formula & symmetry & system & method & remark & result & expt. \\
\hline
SnSi$_3$O$_8$ & No. 5 & -3.6% (001) biaxial strain & revPBE+D3(BJ) & - & hole effective mass (harmonic mean over directions) 3.154 mₑ & - \\
BN & No. 187 & -3% (0001) biaxial strain & GFN1-xTB (tight binding) & doubtful & hole effective mass (harmonic mean over directions) 1.735 mₑ & - \\
SnSi5C6 & Cm & +1.5% uniaxial strain along [001] & TPSS & - & hole effective mass (harmonic mean over directions) 0.668 mₑ & - \\
BaTiO$_3$ & No. 221 & with the lattice vectors of PbTiO$_3$ & RPBE & - & hole effective mass (harmonic mean over directions) 1.153 mₑ & - \\
Al$_3$As$_2$Sb & No. 156 & -1% (0001) biaxial strain & WC & - & hole effective mass (harmonic mean over directions) 0.307 mₑ & - \\
ScInAl$_2$As$_4$ & No. 156 & ε$_{biax}$ = +1.5% in the (0001) plane, all other strains zero & DFT-LDA & - & hole effective mass (harmonic mean over directions) 0.296 mₑ; strain energy 4.893 meV/atom; average in-plane stress (tensile positive) 2.099 GPa & - \\
PbSrHfSnO6 & Pmmm & at 6 GPa & DFT (PBE) & doubtful & hole effective mass (harmonic mean over directions) 0.624 mₑ & - \\
NaLi3C2O6 & C2/m & at 4 GPa & PBE+D3 & doubtful & hole effective mass (harmonic mean over directions) 2.690 mₑ & - \\
Al3PAs2 & P3m1 & - & revPBE & - & hole effective mass (harmonic mean over directions) 0.268 mₑ; G$_{Hill}$ 42.74 GPa; VRH Young's modulus 106.5 GPa; C$_{11}$ 134.5 GPa; C$_{12}$ 41.92 GPa & - \\
MgCr$_2$O$_4$ & No. 227 & -2.4% [111] uniaxial strain, lateral dimensions fixed & DFT (PBEsol) & not the ground state & hole effective mass (harmonic mean over directions) 3.413 mₑ; maximum atom-resolved spin moment 2.829 μB; strain energy 6.367 meV/atom; uniaxial normal stress (compression negative) -7.870 GPa & unstrained MgCr2O4 (Fd-3m): ordered moment 2.63 μB (for Cr, 4.2 K) \\
Li$_2$CuTeS$_3$I & No. 8 & +1% (010) biaxial strain & PBE+D3 & - & hole effective mass (harmonic mean over directions) 0.767 mₑ & - \\
TaSbO$_5$ & No. 6 & - & DFT (PBE) & - & hole effective mass (harmonic mean over directions) 2.027 mₑ & - \\
AlPO$_4$ tridymite & No. 186 & +2.4% (0001) biaxial strain & PBE+D3(BJ) & doubtful & hole effective mass (harmonic mean over directions) 1.801 mₑ & - \\
Ge$_3$Zn$_5$O$_8$ & No. 6 & - & DFT (PBE) & doubtful & hole effective mass (harmonic mean over directions) 1.654 mₑ & - \\
SnPb$_4$SeTe$_4$ & No. 160 & - & revTPSS & doubtful & hole effective mass (harmonic mean over directions) 0.124 mₑ & - \\
GeSe$_2$ & No. 72 & with the lattice vectors of SiSe$_2$ & DFT-LDA & - & hole effective mass (harmonic mean over directions) 1.468 mₑ & - \\